DFT results

| Crystal | Symmetry | Method | Result |
|---|---|---|---|
| InBi3Te4 | I4/mmm | DFT-PBEsol | density of states within about 0.2 eV of the Fermi energy 0.517 states/eV per atom |
| NiCuCoMn | Pmmm | DFT-r2SCAN | net magnetization 1.57 μ_B/atom |